Simulation summary

hybrid DFT (HSE06) predicts that InS (I4/mmm) has an ε_inf of 10.7, a refractive index n of 3.28, a Δn of 0.254, a reflectance R (hν < Eg) of 0.283 and an electronic polarizability volume of 8.15 Å³ per formula unit.
DFT (r2SCAN) gives triclinic TlC3H2S (P-1, #2) an ε_inf of 5.57, an ionic contribution to the dielectric constant of 8.42, a refractive index n of 2.36, a Δn of 0.294, a reflectance R (hν < Eg) of 0.164 and an electronic polarizability volume of 15.0 Å³ per formula unit.
r²SCAN and PBEsol+U predicts that Mn2GeSe4 olivine has an ε_inf of 8.75, an ionic contribution to the dielectric constant of 6.23, a refractive index n of 2.96, a Δn of 0.269, a reflectance R (hν < Eg) of 0.245 and an electronic polarizability volume of 28.3 Å³ per formula unit.
r²SCAN+U and HSE06 gives NaNiAsO4 (R-3) an ε_inf of 2.81, an ionic contribution to the dielectric constant of 6.74, a refractive index n of 1.68, a Δn of 0.093, a reflectance R (hν < Eg) of 0.064 and an electronic polarizability volume of 8.42 Å³ per formula unit.
hybrid DFT (HSE06) gives AlWO4 (P21/c) an ε_inf of 5.59, a refractive index n of 2.37, a Δn of 0.304, a reflectance R (hν < Eg) of 0.165 and an electronic polarizability volume of 8.79 Å³ per formula unit.
Experiment gives MnSiO3 (rhodonite, P-1) a refractive index of 1.733 (at 589 nm) and a size of the birefringence of 0.011 (single crystal, at 589 nm). r²SCAN+U and HSE06 gives orthorhombic manganese metasilicate (Pbcn, #60) an ε_inf of 2.99, an ionic contribution to the dielectric constant of 5.79, a refractive index n of 1.73, a Δn of 0.006, a reflectance R (hν < Eg) of 0.071 and an electronic polarizability volume of 5.55 Å³ per formula unit.
hybrid DFT (HSE06) gives trigonal Pb3Ga3Ge2SbO14 (P321, #150) an ε_inf of 3.91, a refractive index n of 1.98, a Δn of 0.009, a reflectance R (hν < Eg) of 0.108 and an electronic polarizability volume of 37.4 Å³ per formula unit.
r²SCAN+U+rVV10 and HSE06 gives trigonal titanium dibromide (P-3m1, #164) an ε_inf of 3.79, an ionic contribution to the dielectric constant of 1.12, a refractive index n of 1.95, a Δn of 0.221, a reflectance R (hν < Eg) of 0.103 and an electronic polarizability volume of 9.38 Å³ per formula unit.
hybrid DFT (HSE06) predicts that monoclinic CaTiGeO5 (C2/c, #15) has an ε_inf of 3.99, a refractive index n of 2.00, a Δn of 0.171, a reflectance R (hν < Eg) of 0.111 and an electronic polarizability volume of 11.5 Å³ per formula unit.
r²SCAN and r²SCAN+rVV10 predicts that triclinic C16H16CdN6O8 (P-1, #2) has an ε_inf of 2.92, an ionic contribution to the dielectric constant of 1.37, a refractive index n of 1.71, a Δn of 0.268, a reflectance R (hν < Eg) of 0.068 and an electronic polarizability volume of 39.9 Å³ per formula unit.
hybrid DFT (HSE06) predicts that triclinic SrLaTa2O3N3 (P1, #1) has an ε_inf of 6.56, a refractive index n of 2.56, a Δn of 0.309, a reflectance R (hν < Eg) of 0.192 and an electronic polarizability volume of 20.5 Å³ per formula unit.
r²SCAN and r²SCAN+rVV10 predicts that monoclinic Ca5MgSe6 (C2/m, #12) has an ε_inf of 5.24, an ionic contribution to the dielectric constant of 7.18, a refractive index n of 2.29, a Δn of 0.001, a reflectance R (hν < Eg) of 0.153 and an electronic polarizability volume of 41.7 Å³ per formula unit.
r²SCAN+U and HSE06 gives monoclinic BaCoTeO5 (C2/c, #15) (remark: has imaginary modes) an ε_inf of 3.68, an ionic contribution to the dielectric constant of 8.18, a refractive index n of 1.92, a Δn of 0.072, a reflectance R (hν < Eg) of 0.099 and an electronic polarizability volume of 13.0 Å³ per formula unit.
r²SCAN and r²SCAN+rVV10 predicts that monoclinic MgCdTe2 (Cm, #8) has an ε_inf of 6.04, an ionic contribution to the dielectric constant of 2.60, a refractive index n of 2.46, a Δn of 0.018, a reflectance R (hν < Eg) of 0.178 and an electronic polarizability volume of 20.3 Å³ per formula unit.
DFT (r2SCAN) predicts that rhombohedral Ag3MoO3F3 (R3, #146) has an ε_inf of 4.38, an ionic contribution to the dielectric constant of 10.4, a refractive index n of 2.09, a Δn of 0.264, a reflectance R (hν < Eg) of 0.125 and an electronic polarizability volume of 17.6 Å³ per formula unit.
r²SCAN and r²SCAN+rVV10 gives monoclinic BaSrSiS4 (P21/m, #11) an ε_inf of 4.46, a refractive index n of 2.11, a Δn of 0.035, a reflectance R (hν < Eg) of 0.128, an electronic polarizability volume of 22.8 Å³ per formula unit and a largest ωLO among the polar modes of 575 1/cm.